Calculated properties

P4mm BaTiO₃(001) slab between two RuO₂-terminated SrRuO₃(001) electrodes held at the same potential, monodomain ferroelectric of 17 cation planes with BaO terminations, biaxially strained by -1%, cubic-perovskite-type SrRuO₃ epitaxially strained to it, atomically sharp interfaces; RPBE on r2SCAN+rVV10 geometries (remark: the same calculation in r2SCAN+rVV10 missed its lab check; sensitive to spin; a band edge is near the Fermi level in r2SCAN+rVV10, so carriers may spill into the film; includes any change in the interface's bonding); Δφ_Bn on switching P from pointing toward the electrode to pointing away from it: 0.91 eV
ferroelectric orthorhombic (Pca2_1) Hf₀.₅Zr₀.₅O₂(001) sandwiched between short-circuited Ta(001) electrodes, t_FE = 8 cation layers, cation-ordered, Ta (bcc) strained to the FE, abrupt interfaces, single domain, P referenced to Fm-3m fluorite; r2SCAN+rVV10 (remark: this method missed its lab check; includes any change in the interface's bonding); Δφ_Bn on switching P from pointing toward the electrode to pointing away from it: 0.35 eV; Δφ_Bn on switching P from pointing toward the electrode to pointing away from it, scaled to the thick-film limit: 0.38 eV; effective interfacial screening length: 0.030 Å
w-Al₀.₆₇Sc₀.₃₃N(0001) capacitor (Pt(111) electrodes, shorted, V = 0), 8 cation planes thick, ordered alloy with zigzag chains of the rarer cation, at -1% biaxial strain, fcc Pt strained to fit the film, abrupt single-domain model; spin-polarized r2SCAN+rVV10 on geometries relaxed without spin (remark: the same calculation in r2SCAN+rVV10 missed its lab check; includes any change in the interface's bonding); Δφ_Bn on switching P from pointing toward the electrode to pointing away from it: -0.36 eV
shorted metal-ferroelectric-metal structure of Pca2_1 Hf₀.₅Zr₀.₅O₂(001) with Ti-terminated TiN(111) as top and bottom electrodes, 8 cation planes thick, ordered alloy, rock-salt TiN strained to fit the film, abrupt single-domain model, polarization counted from cubic fluorite, with Ti in place of all the outermost cations at its top interface, at the bottom electrode; RPBE on r2SCAN+rVV10 geometries (remark: the same calculation in r2SCAN+rVV10 missed its lab check; sensitive to spin; includes any change in the interface's bonding); Δφ_Bn on switching P from pointing toward the electrode to pointing away from it: 0.38 eV
a shorted capacitor of tetragonal (P4mm) BaTiO3 (001) between Au(001) electrodes, 17 cation planes thick, ending in BaO, fcc Au strained to fit the film, abrupt single-domain model; LDA on r2SCAN+rVV10 geometries (remark: the same calculation in r2SCAN+rVV10 missed its lab check; includes any change in the interface's bonding); Δφ_Bn on switching P from pointing toward the electrode to pointing away from it: 0.46 eV
capacitor at V = 0 (film: wurtzite AlN (0001), both electrodes: VN (111) with V termination), 8 cation layers thick, rock-salt VN strained to match the film, abrupt interfaces, single domain; LDA on r2SCAN+rVV10 geometries (remark: the same calculation in r2SCAN+rVV10 missed its lab check; the electrode is strained by up to 5.6%; an electrode reconstructed; includes any change in the interface's bonding); Δφ_Bn on switching P from pointing toward the electrode to pointing away from it: -1.20 eV
short-circuited W(110)/Pca2_1-Hf₀.₅Zr₀.₅O₂(001)/W(110) heterostructure, 8 cation planes thick, ordered alloy, bcc W strained to fit the film, abrupt single-domain model, polarization counted from cubic fluorite, with 1/2 H added for each outermost cation at its top interface, at the top electrode; r2SCAN+rVV10 (remark: this method missed its lab check; includes any change in the interface's bonding); Δφ_Bn on switching P from pointing toward the electrode to pointing away from it: 0.08 eV; Δφ_Bn on switching P from pointing toward the electrode to pointing away from it, scaled to the thick-film limit: 0.08 eV; effective interfacial screening length: 0.006 Å
a shorted capacitor of wurtzite AlN (0001) between W(110) electrodes, 6 cation planes thick, bcc W strained to fit the film, abrupt single-domain model; LDA on r2SCAN+rVV10 geometries (remark: the same calculation in r2SCAN+rVV10 missed its lab check; the film is so thin that its interfaces distort its middle; includes any change in the interface's bonding); Δφ_Bn on switching P from pointing toward the electrode to pointing away from it: -0.82 eV
a shorted capacitor of wurtzite AlN (0001) between Al-ended NiAl(001) electrodes, 8 cation planes thick, CsCl-type NiAl strained to fit the film, abrupt single-domain model; LDA on r2SCAN+rVV10 geometries (remark: the same calculation in r2SCAN+rVV10 missed its lab check; the electrode is strained by up to 6.0%; includes any change in the interface's bonding); Δφ_Bn on switching P from pointing toward the electrode to pointing away from it: -0.85 eV
short-circuited Rh(001)/KNbO₃(001)/Rh(001) capacitor with a tetragonal P4mm film, 17 cation planes thick, ending in KO, fcc Rh strained to fit the film, abrupt single-domain model; PBEsol with a finer k-mesh on r2SCAN+rVV10 geometries (remark: the same calculation in r2SCAN+rVV10 missed its lab check; a band edge is near the Fermi level in r2SCAN+rVV10, so carriers may spill into the film; includes any change in the interface's bonding); Δφ_Bn on switching P from pointing toward the electrode to pointing away from it: 0.56 eV
P4mm KNbO₃(001) slab between two RuO₂-terminated SrRuO₃(001) electrodes held at the same potential, t_FE = 17 cation layers, KO-terminated, cubic perovskite SrRuO₃ strained to the FE lattice, sharp interfaces, single domain; LDA on r2SCAN+rVV10 geometries (remark: the same calculation in r2SCAN+rVV10 missed its lab check; sensitive to spin; a band edge may be pinned at the Fermi level; includes any change in the interface's bonding); Δφ_Bn on switching P from pointing toward the electrode to pointing away from it: 0.81 eV
shorted MIM structure with nickel-terminated NiAl(001) plates and a (001)-oriented P4mm PbTiO₃ insulator, t_FE = 17 cation layers, PbO-terminated, NiAl (CsCl type) strained to the FE lattice, sharp interfaces, single domain; r2SCAN+rVV10 (remark: this method missed its lab check; includes any change in the interface's bonding); Δφ_Bn on switching P from pointing toward the electrode to pointing away from it: 0.68 eV; Δφ_Bn on switching P from pointing toward the electrode to pointing away from it, scaled to the thick-film limit: 0.75 eV; effective interfacial screening length: 0.036 Å
shorted metal-ferroelectric-metal structure of Pca2_1 Hf₀.₅Zr₀.₅O₂(001) with O-terminated IrO₂(100) as top and bottom electrodes, 8 cation planes thick, ordered alloy, rutile IrO2 strained to fit the film, abrupt single-domain model, polarization counted from cubic fluorite; RPBE on r2SCAN+rVV10 geometries (remark: the same calculation in r2SCAN+rVV10 missed its lab check; includes any change in the interface's bonding); Δφ_Bn on switching P from pointing toward the electrode to pointing away from it: 1.62 eV
a shorted capacitor of polar (Pca21) Hf0.5Zr0.5O2 (001) between Si-ended WSi2(001) electrodes, 8 cation planes thick, ordered alloy, tetragonal WSi2 strained to fit the film, abrupt single-domain model, polarization counted from cubic fluorite; TASK on r2SCAN+rVV10 geometries (remark: the same calculation in r2SCAN+rVV10 missed its lab check; includes any change in the interface's bonding); Δφ_Bn on switching P from pointing toward the electrode to pointing away from it: -0.72 eV
shorted metal-ferroelectric-metal structure of Pca2_1 Hf₀.₅Zr₀.₅O₂(001) with B-terminated ZrB₂(0001) as top and bottom electrodes, 8-cation-plane slab with ordered cations, ZrB₂ in the AlB₂ structure epitaxially strained to the slab, atomically abrupt contacts, no domain walls, zero of polarization at cubic fluorite; LDA on r2SCAN+rVV10 geometries (remark: the same calculation in r2SCAN+rVV10 missed its lab check; includes any change in the interface's bonding); Δφ_Bn on switching P from pointing toward the electrode to pointing away from it: -0.35 eV
short-circuited CoSi₂(001)/HfO₂(001)/CoSi₂(001) capacitor with a ferroelectric Pca2_1 film and Si-terminated electrodes, single-domain film of 8 cation layers, abrupt interfaces, fluorite CoSi₂ coherently strained to the film, cubic fluorite as the polarization reference; LDA on r2SCAN+rVV10 geometries (remark: the same calculation in r2SCAN+rVV10 missed its lab check; the electrode is strained by up to 5.6%; includes any change in the interface's bonding); Δφ_Bn on switching P from pointing toward the electrode to pointing away from it: 0.07 eV
a shorted capacitor of wurtzite AlN (0001) between Mo-ended MoN(0001) electrodes, 8 cation planes thick, NiAs-type MoN strained to fit the film, abrupt single-domain model; PBEsol on r2SCAN+rVV10 geometries (remark: the same calculation in r2SCAN+rVV10 missed its lab check; includes any change in the interface's bonding); Δφ_Bn on switching P from pointing toward the electrode to pointing away from it: -0.62 eV
a shorted capacitor of wurtzite Al0.67Sc0.33N (0001) between Mo(110) electrodes, 8 cation planes thick, ordered alloy with zigzag chains of the rarer cation, bcc Mo strained to fit the film, abrupt single-domain model, with 2/3 N added for each outermost cation at its top interface, at the bottom electrode; r2SCAN+rVV10 (remark: this method missed its lab check; an electrode reconstructed; includes any change in the interface's bonding); Δφ_Bn on switching P from pointing toward the electrode to pointing away from it: -0.30 eV; Δφ_Bn on switching P from pointing toward the electrode to pointing away from it, scaled to the thick-film limit: -0.30 eV; effective interfacial screening length: -0.012 Å
shorted MIM structure with VN(001) plates and a (001)-oriented P4mm PbTiO₃ insulator, 17 cation planes thick, ending in TiO2, rock-salt VN strained to fit the film, abrupt single-domain model; RPBE on r2SCAN+rVV10 geometries (remark: the same calculation in r2SCAN+rVV10 missed its lab check; the electrode is strained by up to 5.3%; sensitive to the k-mesh; carriers spilled into the film in r2SCAN+rVV10, so barriers and fields reflect a pinned band edge, not the interface; includes any change in the interface's bonding); Δφ_Bn on switching P from pointing toward the electrode to pointing away from it: 0.53 eV
short-circuited Ru(0001)/Pca2_1-Hf₀.₅Zr₀.₅O₂(111)/Ru(0001) heterostructure, 6 cation planes thick, ordered alloy, hcp Ru strained to fit the film, abrupt single-domain model, polarization counted from cubic fluorite, with 1/2 O removed for each outermost cation at its top interface, at the top electrode; r2SCAN+rVV10 (remark: this method missed its lab check; includes any change in the interface's bonding); Δφ_Bn on switching P from pointing toward the electrode to pointing away from it: 0.03 eV; Δφ_Bn on switching P from pointing toward the electrode to pointing away from it, scaled to the thick-film limit: 0.03 eV; effective interfacial screening length: 0.005 Å
short-circuited Mo(110)/Pca2_1-Hf₀.₅Zr₀.₅O₂(001)/Mo(110) heterostructure, 8 cation planes thick, ordered alloy, bcc Mo strained to fit the film, abrupt single-domain model, polarization counted from cubic fluorite, with 1/2 O added for each outermost cation at its top interface, at the top electrode; PBEsol with a finer k-mesh on r2SCAN+rVV10 geometries (remark: the same calculation in r2SCAN+rVV10 missed its lab check; includes any change in the interface's bonding); Δφ_Bn on switching P from pointing toward the electrode to pointing away from it: -0.10 eV
capacitor at V = 0 (film: wurtzite GaN (0001), both electrodes: IrO₂ (101) with O termination), 8-cation-layer single-domain film, rutile-type IrO₂ coherently strained to it; PBEsol on r2SCAN+rVV10 geometries (remark: the same calculation in r2SCAN+rVV10 missed its lab check; the electrode is strained by up to 5.6%; an interface reacted; includes any change in the interface's bonding); Δφ_Bn on switching P from pointing toward the electrode to pointing away from it: -0.60 eV
short-circuited CoSi₂(001)/Hf₀.₅Zr₀.₅O₂(001)/CoSi₂(001) capacitor with a ferroelectric Pca2_1 film and Si-terminated electrodes, t = 6 cation layers, ordered alloy, fluorite CoSi₂ strain-matched to the film, abrupt monodomain model, P = 0 for cubic fluorite; r2SCAN+rVV10 (remark: this method missed its lab check; the electrode is strained by up to 5.1%; the film is so thin that its interfaces distort its middle; includes any change in the interface's bonding); Δφ_Bn on switching P from pointing toward the electrode to pointing away from it: 0.09 eV; Δφ_Bn on switching P from pointing toward the electrode to pointing away from it, scaled to the thick-film limit: 0.09 eV; effective interfacial screening length: 0.007 Å
short-circuited MoN(0001)/GaN(0001)/MoN(0001) capacitor with a wurtzite film and N-terminated electrodes, thickness = 8 cation planes, misfit strain applied to the NiAs-type MoN electrodes, abrupt interfaces and a single domain assumed; PBEsol on r2SCAN+rVV10 geometries (remark: the same calculation in r2SCAN+rVV10 missed its lab check; an electrode reconstructed; carriers spilled into the film in r2SCAN+rVV10, so barriers and fields reflect a pinned band edge, not the interface; includes any change in the interface's bonding); Δφ_Bn on switching P from pointing toward the electrode to pointing away from it: -2.17 eV